Calculated properties

DFT (r2SCAN) run on Sc3S2 (space group R-3m) finished: lattice constant a = 3.596 Å, lattice constant c = 26.36 Å, density = 3.358 g/cm³, mean distance to the nearest neighbour = 2.593 Å, shortest distance from Sc to its first shell of neighbours = 2.586 Å, longest distance from Sc to its first shell of neighbours = 2.603 Å
hybrid DFT (HSE06) run on In4Al2Sb3As3 (space group P-4m2), +2.4% biaxial strain in the (001) plane finished: onset of strong absorption (10 per μm) = 1.792 eV, reflectance at 589 nm = 37.22 %, refractive index at 193 nm = 0.989, extinction coefficient at 193 nm = 2.376